{"formula": "GaIn₃As₃P (strain: +2%)", "xc": "golden rule with model ε(q) on k·p from HSE with spin-orbit coupling, exact exchange interpolated by composition", "log10 of the direct eeh Auger coefficient [cm⁶/s]": -28.43}
{"formula": "In4AsP3 at +1.75% strain", "xc": "VASP (HSE06, coarse mesh)", "log10 of the direct eeh Auger coefficient [cm⁶/s]": -30.30, "min(ΔEΓX, ΔEΓL) [eV]": 0.897}